Cu(dmap)2 adsorbed on Al-terminated θ-CuAl2(001) precovered with 15.9 Al per nm², 1.83 nm² cell, dmap: 1-dimethylamino-2-propoxide
functional: optB88-vdW//rev-vdW-DF2
remark: the same calculation in rev-vdW-DF2 missed its lab check on clean surfaces; an adsorbed state may be short-lived
adsorption energy (negative if bound): -4.60 eV
change in adsorption energy from the clean surface (positive if weaker): 0.24 eV